Formula	Symmetry	System	Method	Remark	Result
m-zirconium dioxide	-	Al substituting for Zr complexed with Si substituting for Zr, defect charge of -1	r²SCAN	such values missed their lab check	O 1s initial-state CLS (binding-energy scale, perfect-crystal reference) of one atom at a distance of 0.9 Å from the defect centre 0.09 eV; O 1s initial-state CLS (binding-energy scale, perfect-crystal reference) of one atom at a distance of 1.9 Å from the defect centre -0.46 eV; O 1s initial-state CLS (binding-energy scale, perfect-crystal reference) of one atom at a distance of 2.2 Å from the defect centre -0.46 eV; O 1s initial-state CLS (binding-energy scale, perfect-crystal reference) of one atom at a distance of 2.5 Å from the defect centre 0.26 eV; O 1s initial-state CLS (binding-energy scale, perfect-crystal reference) of one atom at a distance of 2.6 Å from the defect centre -0.50 eV; O 1s initial-state CLS (binding-energy scale, perfect-crystal reference) of one atom at a distance of 2.7 Å from the defect centre -0.47 eV
baddeleyite-type hafnia	-	La substituting for Hf complexed with Nb substituting for Hf, defect charge of 0	r²SCAN	such values missed their lab check	O 1s initial-state CLS (binding-energy scale, perfect-crystal reference) of one atom at a distance of 4.3 Å from the defect centre -0.15 eV
monoclinic gallium(III) oxide	-	Ca substituting for Ga complexed with an O-site vacancy, -1 charge state, on the oxygen site coordinated by 3 Ga at 1.84 to 1.94 Å and the gallium site coordinated by 6 O at 1.94 to 2.07 Å	r²SCAN	such values missed their lab check	oxygen 1s initial-state chemical shift in binding energy, referenced to the perfect lattice and averaged over the 2 atoms in the lower-valued of 2 distinct sets lying 2.5 Å from the centre of the defect -1.04 eV; initial-state O 1s core-level binding energy shift relative to the pristine crystal, averaged over 2 atoms at 2.5 Å from the defect center (higher value of 2 inequivalent site types at that distance) -0.79 eV; O 1s initial-state CLS (binding-energy scale, perfect-crystal reference) of one atom at a distance of 2.8 Å from the defect centre -0.01 eV; O 1s initial-state CLS (binding-energy scale, perfect-crystal reference) of one atom at a distance of 2.9 Å from the defect centre -0.04 eV; initial-state O 1s core-level shift (CLS) in binding energy vs. pristine bulk, mean over 2 atoms 3.0 Å from the defect centre -0.34 eV; O 1s initial-state CLS (binding-energy scale, perfect-crystal reference) of one atom at a distance of 3.2 Å from the defect centre -0.82 eV
quartz-type germania	-	P substituting for Ge complexed with a Ge-site vacancy, defect charge of -3	r²SCAN	such values missed their lab check	initial-state O 1s BE shift vs. pristine bulk (one atom at 4.4 Å from the defect center, lower-valued of 2 distinct environments there) -1.80 eV; O 1s BE(defective) − BE(pristine), initial state only, single atom, higher-valued of 2 kinds of site at 4.4 Å from the defect centre -0.88 eV; O 1s initial-state CLS (binding-energy scale, perfect-crystal reference) of one atom at a distance of 4.5 Å from the defect centre -2.29 eV; O 1s initial-state CLS (binding-energy scale, perfect-crystal reference) of one atom at a distance of 5.9 Å from the defect centre -2.11 eV; O 1s initial-state CLS (binding-energy scale, perfect-crystal reference) of one atom at a distance of 6.1 Å from the defect centre -2.27 eV
HZO	No. 7	W substituting for Hf complexed with Y substituting for Zr, polar orthorhombic phase, alternating Hf/Zr (001) layers, charge state +1	r²SCAN	such values missed their lab check	O 1s initial-state CLS (binding-energy scale, perfect-crystal reference) of one atom at a distance of 0.9 Å from the defect centre 0.78 eV; initial-state O 1s BE shift vs. pristine bulk (one atom at 2.1 Å from the defect center, lower-valued of 2 distinct environments there) -0.09 eV; O 1s BE(defective) − BE(pristine), initial state only, single atom, higher-valued of 2 kinds of site at 2.1 Å from the defect centre 1.53 eV; O 1s initial-state CLS (binding-energy scale, perfect-crystal reference) of one atom at a distance of 2.6 Å from the defect centre 0.77 eV; O 1s initial-state CLS (binding-energy scale, perfect-crystal reference) of one atom at a distance of 2.7 Å from the defect centre 0.73 eV; O 1s initial-state CLS (binding-energy scale, perfect-crystal reference) of one atom at a distance of 2.8 Å from the defect centre -0.03 eV
α-Al2O3	R-3c	La on Al's site next to Y on Al's site, charge 0	r²SCAN	such values missed their lab check	O 1s initial-state CLS (binding-energy scale, perfect-crystal reference) of one atom at a distance of 1.4 Å from the defect centre -0.63 eV; O 1s initial-state CLS (binding-energy scale, perfect-crystal reference) of one atom at a distance of 1.8 Å from the defect centre 0.17 eV; O 1s initial-state CLS (binding-energy scale, perfect-crystal reference) of one atom at a distance of 2.1 Å from the defect centre -0.04 eV; O 1s initial-state CLS (binding-energy scale, perfect-crystal reference) of one atom at a distance of 2.5 Å from the defect centre 0.39 eV; O 1s initial-state CLS (binding-energy scale, perfect-crystal reference) of one atom at a distance of 2.7 Å from the defect centre -0.39 eV; O 1s initial-state CLS (binding-energy scale, perfect-crystal reference) of one atom at a distance of 2.8 Å from the defect centre -0.27 eV
bixbyite In2O3	Ia-3	Al on In's site next to Mo on In's site, charge +3, on the In site with 6 O at 2.18 Å and the In site with 6 O at 2.13 to 2.23 Å	r²SCAN	such values missed their lab check	O 1s initial-state CLS (binding-energy scale, perfect-crystal reference) of one atom at a distance of 2.9 Å from the defect centre 0.79 eV; O 1s initial-state CLS (binding-energy scale, perfect-crystal reference) of one atom at a distance of 3.0 Å from the defect centre 1.27 eV; O 1s initial-state CLS (binding-energy scale, perfect-crystal reference) of one atom at a distance of 3.6 Å from the defect centre 2.14 eV; O 1s initial-state CLS (binding-energy scale, perfect-crystal reference) of one atom at a distance of 3.7 Å from the defect centre 0.69 eV; O 1s initial-state CLS (binding-energy scale, perfect-crystal reference) of one atom at a distance of 3.9 Å from the defect centre 1.22 eV